| Compound | Functional | Remark | log₁₀ tunnelling current density at breakdown [A/cm²] |
|---|---|---|---|
| AlInP2 with a thickness of 1 µm and a doping concentration of 1 × 10¹⁵ cm⁻³ | VASP (mBJ) | an upper limit | -20 |
| 10 um 3C-BN with 2E15/cm3 doping | Band-to-band tunnelling model with HSE06 gap and PBE momentum matrix elements | an upper limit | -20 |
| 2 µm of Ga2AsP, doped to 1e15 cm⁻³ | VASP (mBJ) | an upper limit | -20 |
| 4H-C with a thickness of 10 µm and a doping concentration of 1 × 10^16 cm^-3 | Quantum ESPRESSO (PBE) | an upper limit | -20 |
| 40 um 3C-GaN with 2E15/cm3 doping | Band-to-band tunnelling model with HSE06 gap and PBE momentum matrix elements | an upper limit | -20 |
| 20 µm of 3C-AlGa3N4, doped to 9e15 cm⁻³ | Band-to-band tunnelling model with HSE06 gap and PBE momentum matrix elements | - | -19.6 |
| 9 µm of 2H-BN, doped to 2e15 cm⁻³ | Band-to-band tunnelling model with HSE06 gap and PBE momentum matrix elements | an upper limit | -20 |
| Al2AsP with a thickness of 1.05 µm and a doping concentration of 1 × 10¹⁵ cm⁻³ | VASP (mBJ) | an upper limit | -20 |
| GeSi with a thickness of 0.6 µm and a doping concentration of 1 × 10¹⁵ cm⁻³ | VASP (mBJ) | an upper limit | -20 |
| 6e15 cm-3 doped 2H-GaN of thickness 10 µm | Band-to-band tunnelling model with HSE06 gap and PBE momentum matrix elements | - | -19.3 |
| GaP with a thickness of 0.8 µm and a doping concentration of 1 × 10¹⁵ cm⁻³ | VASP (PBE) | an upper limit | -20 |
| 20 µm of 2H-Si, doped to 4e15 cm⁻³ | Quantum ESPRESSO (PBE) | an upper limit | -20 |
| 1.38 µm of (GeSi)(Si), doped to 2e15 cm⁻³ | band-to-band tunnelling in the simulated diode, from HSE06-matched PBE bands | an upper limit | -20 |
| Al2Ga2As3P with a thickness of 1.6 µm and a doping concentration of 1 × 10¹⁵ cm⁻³ | band-to-band tunnelling in the simulated diode, from HSE06-matched PBE bands | an upper limit | -20 |
| 10 um of 2H-SiC at a doping level of 1E16/cm3 | Quantum ESPRESSO (PBE) | an upper limit | -20 |
| 0.5 µm of AlGaAs2, doped to 2e15 cm⁻³ | VASP (mBJ) | an upper limit | -20 |